Computed values

compound; space group; system; functional; remark; result
H in place of one Pd atom in the top plane of the Pd(111) surface; -; H sits at the side of the vacancy, whose formation is included; rev-vdW-DF2; this method missed its lab check on pure metals; "E_sub(H_Pd), references ½ H2 gas and solid Pd 0.51 eV; E_segr from a like site at 4.5 Å depth to this site (negative if exothermic) -0.49 eV"
α-cristobalite SiO2(101) with 4.9 single silanols per nm², after adding 2.5 HCl per nm²; -; one impact of a neutral 50 eV Ar atom, incident along the normal, aimed at a point 0.1 Å from the highest Si atom, on a line that passes 1.16 Å from H 0.5 Å above the top and 0.81 Å from O 0.1 Å below the top, slab at 0 K; r2SCAN molecular dynamics; "the slab is thin for this impact; one trajectory, not a mean"; maximum depth d_max of Ar below the topmost host atom (negative above it) 0.61 Å
β-Ga2O3; C2/m; Be on Ga's site next to Cl on O's site, charge +1, spin 1/2, on the Ga site with 4 O at a mean 1.84 Å and the O site with 3 Ga at a mean 1.91 Å, about C1 symmetry, nucleus: Be with 3 O at 1.57 to 1.68 Å and 1 Cl at 2.15 Å, part of the defect, 1.68 Å from the atom with the most spin; r2SCAN on HSE06 geometries; -; "⁹Be Fermi contact parameter 2.92 MHz; axial component b of the beryllium-9 hyperfine tensor (A∥ = A_iso + 2b) -0.99 MHz; e²qQ/h (⁹Be) 1.40 MHz; site spin magnetisation (Voronoi-cell integration) -0.007 electrons"
ZnO, layered hexagonal, buckling suppressed by constraint, Cd dopant on 8.33% of cation sites; -; epitaxially strained to the (0001) plane of the wurtzite phase at +1% biaxial strain, single Zn44Cd4O48 SQS; DFT (LDA); not checked against measurements; "cell length a 3.250 Å; cell parameter c 4.769 Å"
a free-standing (001) film of 2 cation layers cut from tetragonal (P42/nmc) HfO2; -; indexed on a 3.6 × 3.6 × 5.2 Å cell, with 2 H2O taken up on each face per 25 Å² cell; r2SCAN on r2SCAN+rVV10 geometries; "the same calculation in r2SCAN+rVV10 missed its lab check; it may have no barrier to the lower form; only metastable"; surface energy γ (mean of both faces, relative to the crystal and free H2O at 0 K) -0.01 J/m^2
the reaction H2* → 2 H* on Ir(111) precovered with 1.2 (Cp) per nm²; -; 1.61 nm² cell; RPBE//rev-vdW-DF2; the saddle is mainly another motion than the bond's breaking; "barrier height from the adsorbed reactant to the transition state 0.22 eV; E_a of the reverse step, with the products adsorbed apart as the reference 0.93 eV; transition-state energy referenced to the vapour-phase reactant 0.23 eV"
Si–N bond rupture upon HF attack on the silicon nitride model compound Si(OH)3-NHSiH3 in aqueous media; -; associative pathway, 6 additional explicit waters, etchant concentration 1 mol/L; LC-ωPBE-D3(BJ)/SMD//B3LYP-D4; this method missed its lab check; "free energy of the pre-reaction complex with respect to the isolated reactants at 25 °C 20.0 kJ/mol; free energy of the Si–F bond-forming transition state TS1 relative to the isolated reactants at 25 °C 53.3 kJ/mol; Gibbs free energy change for forming the intermediate adduct from the separated reactants at 25 °C -6.7 kJ/mol; G_rel(TS2) at 25 °C (Si–N bond rupture, isolated reactants = 0) 4.2 kJ/mol; ΔG of the product complex vs. separated reactants (25 °C) -20.5 kJ/mol"
PbZr0.5Ti0.5O3(001) thin-film capacitor (polar tetragonal P4mm phase) with Ir-terminated IrAl(001) electrodes at zero bias (short circuit); -; 17 cation planes thick, ending in PbO, ordered alloy, CsCl-type IrAl strained to fit the film, abrupt single-domain model; TASK on r2SCAN+rVV10 geometries; "not checked against measurements; the electrode is strained by up to 5.7%"; electric field across the film thickness (negative when opposing the polarisation) 0.5 MV/cm
amorphous HfO2 on amorphous SiO2; -; "O atom (bonded to 1 O at 1.45 Å, 1 Si at 1.75 Å and 1 Hf at 2.33 Å; bonded to the added O; 1.7 Å into the amorphous SiO2 from the interface) at interstitial O (charge 0; 2.2 Å into the amorphous SiO2 from the interface) in a stack"; HSE06 ΔSCF; "atoms' shifts narrowly missed their lab check; one small model of the interface"; O 1s core-level shift relative to the same atom in the defect-free structure 1.58 eV
RuTi; Pm-3m; Ca on Ru's site; optB86b-vdW on r2SCAN geometries; "not checked against measurements; may not be converged with the cell's size"; solution energy of Ca relative to bulk Ca and bulk Ru 4.41 eV
a Ga vacancy near the interface of SiO2 on GaN(1-100); -; 6.3 Å into the GaN from interface 1, at a site bonded to 4 N; HISS; "one site in one model; a metastable level in HSE06; a broken-symmetry spin state; the same calculation in HSE06 missed its lab check"; (+1/0) charge transition level above the VBM of GaN 1.42 eV
amorphous 1:4:1 indium-gallium-zinc oxide; -; "Ga atom (bonded to 4 O; 3.92 Å from the defect) at interstitial H (charge -1; as a hydroxyl; nearest metals Zn at 2.7 Å, In at 2.7 Å, In at 3.1 Å, Zn at 3.2 Å and Ga at 3.3 Å)"; DFT-r2SCAN; "not checked against measurements; a learned potential made the glass; metals trap two of the electrons, and in HSE06 such forms are almost never as stable as charge +1; without the cell's charged background, about 0.2 eV higher per unit of positive charge; with the core hole its sign may differ"; "initial-state chemical shift of the Ga 1s binding energy from its mean in the defect-free film 0.30 eV; Ga 1s binding energy shift in the initial-state approximation, relative to the same atom without the defect -0.05 eV"
polar orthorhombic (Pca21) Hf0.75Zr0.25O2 with Al on 6.25% of the cation sites and compensating vacancies on 1.56% of the O sites; -; fully relaxed, single Hf23Zr7Al2O63 SQS; r2SCAN+rVV10; -; "mean Born charge of aluminum 3.35 e; mean Born charge of hafnium 5.17 e; mean Born charge of zirconium 5.26 e; mean Born charge of oxygen -2.58 e"
subsurface interstitial O under the ferromagnetic Ni(111) surface; -; the most weakly bound atom of an adsorbed layer of 4.2 O atoms/nm² (2 per cell), with the others left on the surface, most stable site 2.15 to 4.3 Å deep; RPBE on rescaled rev-vdW-DF2 geometries; the same calculation in rev-vdW-DF2 missed its lab check on pure metals; relative energy vs. surface O 2.75 eV
the reaction Ni(Me-amd)2* → Ni(Me-amd)* + Me-amd* on Al/Ni-terminated NiAl(110) precovered with 7.3 CH3 per nm²; -; 1.64 nm² cell, Me-amd: N,N'-dimethylacetamidinate; harmonic transition-state theory on r2SCAN+rVV10//rev-vdW-DF2; "the same calculation in rev-vdW-DF2 missed its lab check on clean surfaces' barriers; the surface itself rearranges; a bond is so stretched that an adsorbate may be little more than its pieces; the layer rearranges into a higher form than its reference, and a lower one may exist; may be too fast, as any rise to the separated fragments isn't counted"; "log10 k_fwd (s⁻¹) at 200 °C 13.0; log10 k_fwd (s⁻¹) at 300 °C 13.1; log10 k_fwd (s⁻¹) at 400 °C 13.1"
BF3 on the bare (0001) facet of hexagonal La2O3; -; associative (non-dissociative) adsorption at 0.83 nm⁻²; rev-vdW-DF2//r2SCAN+rVV10; not checked against measurements; ΔE_ads (negative means binding) -2.29 eV
amorphous Ga-Sn-O (Ga:Sn = 1:1); -; -; DFT-r2SCAN; "a learned potential made the glass; this method missed its lab check"; density 5.95 g/cm³
(111)-oriented aluminum with 7.3 × 10¹⁴ chlorine atoms/cm² added to its bare surface; -; recoil ejection of AlCl from the surface, kick along the outward normal to the group fragment of 1 Al and 1 Cl as a whole with ligands that it shared with its neighbours, which has 8 Al-Al and 1 Cl-Al bonds to the surface and whose Al lies 5.72 Å below the highest atom, 0.83 nm² cell at 0 K, one trajectory after a recoil of 3.503 eV; r2SCAN molecular dynamics; -; "rise of the fragment of 1 Al and 1 Cl (at 171.07 fs) 3.52 Å; rise of the fragment of 1 Al and 1 Cl (at 221.72 fs) 4.02 Å; rise of the fragment of 1 Al and 1 Cl (at 284.05 fs) 4.52 Å; rise of the fragment of 1 Al and 1 Cl (at 346.38 fs) 5.00 Å"
MgO (magnesium monoxide); -; Ag substituting for Mg (Ag_Mg), charge +2, spin 1/2, about D4h symmetry, nucleus: O with 1 Ag at 2.02 Å and 5 Mg at 2.15 to 2.27 Å, 2.02 Å from the atom with the most spin, mean of 4 alike; r2SCAN on HSE06 geometries; in a test radical the isotropic part was over 25% off the all-electron value; "isotropic hyperfine parameter a for ¹⁷O -12.6 MHz; electron–nuclear dipolar coupling constant T for ¹⁷O (A∥ = A_iso + 2T) -6.75 MHz"
aqueous cleavage of the Sn-O bond of Sn(OH)3-OSn(OH)2CH3 (a cluster model of a tin-oxo resist) by F⁻; -; extra explicit waters: 3, etchant: 1 M, path: new group binds to the metal first; ωB97M-V/SMD//B3LYP-D4; "this method missed its lab check; the metal has fewer neighbors than in many solids, so may react far more easily than its film; the metal may hold too few waters; ωB97M-V's barriers on metals are below measured ones; forms with a further bridge, which can be much lower, were left out"; "gas-phase electronic energy term in the Gibbs free energy barrier ΔG‡ at 25 °C 22.1 kJ/mol; implicit solvation contribution to the free energy barrier at 25 °C 25.5 kJ/mol; ΔZPVE term in ΔG‡ (25 °C) -7.5 kJ/mol; thermal enthalpy part of the Gibbs energy barrier at 25 °C -0.6 kJ/mol; −TΔ‡S (25 °C) 1.1 kJ/mol"
HfZrO4 (hafnium zirconate); Pc, monoclinic; S substituting for O (S_O), polar orthorhombic phase, Hf and Zr in alternate (001) planes, charge +1, spin 1/2, on the O site with 2 Hf and 1 Zr at a mean 2.11 Å, about C1 symmetry, nucleus: O with 2 Hf at 2.07 to 2.20 Å and 1 Zr at 2.17 Å, 2.6 Å from the atom with the most spin; DD-PBE0 on HSE06 geometries; this charge is never the stable one; "isotropic hyperfine parameter a for ¹⁷O -22.3 MHz; electron–nuclear dipolar coupling constant T for ¹⁷O (A∥ = A_iso + 2T) -16.7 MHz; site spin magnetisation (Voronoi-cell integration) 0.100 electrons"
GaAs (gallium monoarsenide); -; Nb substituting for Ga (Nb_Ga), 1 × 10²⁰ cm⁻³ defects in the +1 charge state, 1 unpaired electron each, excluding scattering by free carriers; r2SCAN + T-matrix and Boltzmann transport; "this method missed its lab check on dopants that give free carriers; the defect's scattering is probably a little low; leaves out scattering by the defect's spin or reorientation; sensitive to a small gap between the defect's levels"; κ_L (300 K, defect IFC perturbation only) 24.2 W m-1 K-1
hexagonal VN (vanadium(III) nitride); P-6m2, hexagonal; Ag diffusing by the vacancy mechanism, on the N sublattice, in a pair with one N vacancy; RPBE on r2SCAN geometries; "not checked against measurements; an upper bound; activation energies built on it missed their lab check"; "E_m in the (001) plane 3.02 eV; upper bound on the 3D migration barrier 3.44 eV; highest transition-state energy among the impurity hops, referenced to the ground-state impurity–vacancy complex 1.23 eV"
amorphous In-Zn-O with In:Zn = 1:5; -; "O atom (bonded to 1 In and 3 Zn; 3.58 Å from the defect) at two interstitial H from a split H2 (charge 0; as one H on metal and a hydroxyl; the metals nearest to either H are Zn at 1.7 Å, Zn at 1.7 Å, Zn at 2.3 Å, Zn at 2.4 Å and Zn at 2.6 Å)"; HSE06 on r2SCAN geometries; "such values missed their lab check; a learned potential made the glass"; electric quadrupole coupling constant C_Q of the O-17 nucleus -2.70 MHz